Compound & Space group & Method & Crystallographic density D$_{x}$ [g/cc] & Formation energy ΔE$_{cp}$ relative to the most competing phases [meV/atom] & Atomization energy per atom [eV per atom] & D(E$_{F}$) [per eV per atom] \\
\hline
TiZn3Si & P4/nmm & r2SCAN & 6.29 & 102 & 2.97 & 0.35 \\